DFT results

According to r²SCAN+rVV10, the removal of one surface atom as SiBr4(g) on Si(100)-p(2×2) + 5.1 HBr/nm², adsorbed on the bare buckled-dimer surface (in-plane supercell area: 1.18 nm2) (remark: not checked against measurements; a rebuilt layer, which a real surface needn't reach; an upper bound) has a removal energy at the easiest site found, with any ligands taken from the surface of 4.46 eV.